Task: estimate the one-shot HSE06 on r²SCAN+rVV10 orbitals and geometries result for a substrate-free ZrO2 film with a thickness of 8 cation layers, cut parallel to the (011) plane of the polar Pca21 crystal (P ∥ c, 1×2 cell, 1 O²⁻ moved (P− face → P+ face) per 76 Å²) (remark: not checked against measurements; the k-mesh can miss a band edge).
Answer: ionization energy (IE) of the surface toward which the polarization points 6.41 eV, VBM depth below the vacuum level of the negative polar face 6.64 eV, electron affinity E_vac − EC on the side with positive bound polarization charge 1.97 eV, depth of the conduction band minimum below the vacuum level of the negative polar face 2.19 eV and calculated bandgap energy (counting any surface states) 4.45 eV

Q: What does r²SCAN+rVV10 give for a free-standing (001) film of 6 cation layers cut from tetragonal (P42/nmc) Hf0.5Zr0.5O2 (indexed on a 3.6 × 3.6 × 5.2 Å cell, Hf and Zr in alternate planes, with 1 × (O replaced by 2 F) on each face per 26 Å² cell) (remark: not checked against measurements; the film left that phase as it relaxed, and what it became depends on the search; the k-mesh can miss a band edge)?
A: The ionization energy averaged over both surfaces is 8.14 eV, the mean electron affinity of the two faces is 3.59 eV and the calculated bandgap energy (counting any surface states) is 4.55 eV.

Task: estimate the HSE06 on r²SCAN+rVV10 geometries result for an M-phase (P21/c) HfO2 (111) film with 3 layers of metal ions and vacuum on both sides (no adsorbates) (remark: this method missed its lab check; the k-mesh can miss a band edge).
Answer: depth of the bulk valence band maximum below the average of the two surface vacuum levels 8.07 eV